Simulation summary

Formula & Symmetry & System & Theory & Calculated band gap [eV] \\
\hline
CuAl2AsSe2 (100) & #119 & film 9.9 angstroms in thickness & HSE12 & 0.20 \\